Simulation summary

Within r2SCAN, tantalum molybdenum carbide (Ta₂Mo₂C₃) [C2/m] is found to have a calculated density of 11.74 g/cm³, an energy above the convex hull of competing phases of 44 meV atom⁻¹, a cohesive energy of the solid of 7.55 eV per atom and a density of states at the Fermi level of 0.40 per eV per atom.
Within PBEsol, the Sc-Hf-Zr compound Sc₆Hf₂Zr [Amm2] is found to have a calculated density of 5.80 g/cm³, an energy above the convex hull of competing phases of 15 meV atom⁻¹ and a density of states at the Fermi level of 1.53 per eV per atom.
Y3AuO6 [Cmmm] was studied in PBEsol, where its calculated density equals 6.58 g/cm³ and its energy above the convex hull of competing phases equals 21 meV atom⁻¹.
Within r2SCAN, antiperovskite Mg₃AsN is found to have a calculated density of 3.64 g/cm³, an energy above the convex hull of competing phases of -34 meV atom⁻¹ and a cohesive energy of the solid of 3.46 eV per atom.
Within r2SCAN, SrTeI₆ [R3̄] is found to have a calculated density of 4.58 g/cm³, an energy above the convex hull of competing phases of 68 meV atom⁻¹ and a cohesive energy of the solid of 2.21 eV per atom.
magnesium indium selenide [I4̄] was studied in r2SCAN, where its calculated density equals 4.69 g/cm³, its energy above the convex hull of competing phases equals 6 meV atom⁻¹ and its cohesive energy of the solid equals 3.30 eV per atom.
Within r2SCAN+rVV10, CuInTiS4 [P4122] is found to have a calculated density of 4.39 g/cm³, an energy above the convex hull of competing phases of 9 meV atom⁻¹ and a cohesive energy of the solid of 4.43 eV per atom.
Within r2SCAN+rVV10, Cu2CdSnS4 [I-4] is found to have a calculated density of 4.83 g/cm³, an energy above the convex hull of competing phases of 11 meV atom⁻¹ and a cohesive energy of the solid of 3.69 eV per atom. Measurements on Cu2CdSnS4 (tetragonal, I-42m) find a density of 4.75 g/cm³ (experimental).
silver gold scandium oxide (AgAu₃Sc₄O₈) [P6₃/mmc] was studied in r2SCAN, where its calculated density equals 7.58 g/cm³, its energy above the convex hull of competing phases equals 10 meV atom⁻¹ and its cohesive energy of the solid equals 5.69 eV per atom.
Within r2SCAN+rVV10, CsRb₂KTe₂O₆ [P3̄] is found to have a calculated density of 4.38 g/cm³, an energy above the convex hull of competing phases of 23 meV atom⁻¹ and a cohesive energy of the solid of 3.76 eV per atom.
ThZnSi2 [P-3m1] was studied in r2SCAN, where its calculated density equals 7.19 g/cm³, its energy above the convex hull of competing phases equals 42 meV atom⁻¹, its cohesive energy of the solid equals 4.66 eV per atom and its density of states at the Fermi level equals 0.22 per eV per atom.
BaPt4Si2 [P4/mmm] was studied in r2SCAN, where its calculated density equals 11.59 g/cm³, its energy above the convex hull of competing phases equals 300 meV atom⁻¹, its cohesive energy of the solid equals 5.48 eV per atom and its density of states at the Fermi level equals 0.33 per eV per atom.